Within PBEsol, BaZrO3 perovskite containing 1 zirconium vacancy and 2 oxygen vacancies per 8 formula units (lowest arrangement found, stress-free, space group Pm, pseudocubic axes a ≤ b ≤ c) (remark: not checked against measurements; its symmetry isn't settled) is found to have a lattice constant a of 4.147 Å, a lattice constant b of 4.152 Å, a lattice constant c of 4.214 Å, a volume per formula unit of 72.56 Å³, a mean bond angle at the anions that join octahedra of 167.4 degrees and a largest deviation of a cell angle from 90° of 0.4 degrees. Ni1 Si2 (Fm-3m) (fluorite-type structure) was studied in PBEsol, where its lattice constant a equals 5.393 Å. In the lab, it shows a = 5.395 Å (fluorite). Within PBEsol, h-BN-like Zn0.67Mg0.33O with 4.17% Hf and 4.17% compensating vacancies on the cation sublattice, constrained to be planar (stress-free, one quasi-random Zn28Mg16Hf2O48 cell) (remark: not checked against measurements) is found to have a lattice constant a of 3.453 Å and a lattice constant c of 4.394 Å. ZrO2 (polar orthorhombic Pca2₁) doped with Y on 12.5% of the cation sublattice and charge-balanced by vacancies on 3.12% of O sites ((001) film at 0% biaxial strain, one quasi-random Zr28Y4O62 cell) was studied in PBEsol (remark: not checked against measurements; a more distorted form of the stress-free polar phase is lower), where its lattice constant a equals 5.268 Å, its lattice constant b equals 5.090 Å and its lattice constant c equals 5.140 Å. layered hexagonal (held flat) GaN with Dy on 4.17% of the cation sites (stress-free, one quasi-random Ga46Dy2N48 cell) was studied in PBEsol (remark: not checked against measurements), where its lattice constant a equals 3.339 Å and its lattice constant c equals 4.717 Å. h-BN-like Zn0.67Mg0.33O with 4.17% In and 2.08% compensating vacancies on the cation sublattice, constrained to be planar (stress-free, one quasi-random Zn29Mg16In2O48 cell) was studied in PBEsol (remark: not checked against measurements), where its lattice constant a equals 3.463 Å and its lattice constant c equals 4.366 Å. ZnS in the NaCl (B1) structure containing 50% calcium on the metal sites (stress-free, one quasi-random Zn24Ca24S48 cell) was studied in r²SCAN+rVV10 (remark: not checked against measurements), where its lattice constant a equals 5.442 Å. Within LDA, rocksalt-structured Zn0.67Mg0.33O with substitutional Sc (12.5% of cation sites) and charge-compensating cation vacancies (6.25% of cation sites) (stress-free, one quasi-random Zn23Mg16Sc6O48 cell) (remark: not checked against measurements) is found to have a lattice constant a of 4.221 Å. layered hexagonal AlN co-doped with 16.7 cat% Zn and 16.7 cat% Zr, held flat (clamped to the wurtzite phase's (0001) plane at +1% biaxial strain, one quasi-random Al32Zn8Zr8N48 cell) was studied in PBEsol (remark: not checked against measurements), where its lattice constant a equals 3.257 Å and its lattice constant c equals 4.565 Å.